First-principles data

Al₂AsGaPSb (P1) was studied in PBEsol, where its GaAl₂PAs₂–GaAl₂PSb₂ mixing energy (Cm endmembers as reference) equals 9.056 meV/atom.